Computed values

Calculations on Ga₂AgS₃I (space group No. 8) with HSE06 (remark: without LO-TO splitting) yield a highest-frequency Γ mode without LO–TO splitting of 368 cm-1.

With PBEsol, we obtain for Ga3AlP3Sb (space group R3m) (remark: without LO-TO splitting) a highest-frequency Γ mode without LO–TO splitting of 408 cm-1.

With r2SCAN+D3(BJ), we obtain for Pt₂TiZrSi₂ (space group No. 115) (biaxial ε_∥ = -0.8%, (100) plane) (remark: without LO-TO splitting) a highest-frequency Γ mode without LO–TO splitting of 371 cm-1.

With PBEsol, we obtain for Zn₃MnBa₄Ge₄ (space group No. 121) (remark: without LO-TO splitting) a highest-frequency Γ mode without LO–TO splitting of 196 cm-1.